InGaZnO<sub>4</sub> (amorphous, low density, 5.53 g/cm³), O atom (bonded to 4 In at 2.07 to 2.32 Å), quenched structure 3, no defects | r2SCAN with semicore states (remark: such values missed their lab check; a learned potential made the glass; the sign means little, as η is near 1) | quadrupole coupling C_Q of ¹⁷O 2.39 MHz